First-principles data

TiTa₂VC₂ [Pm, #6] was studied in DFT-r2SCAN, where its average bond length from Ta to its 3 closest atoms equals 2.161 angstrom.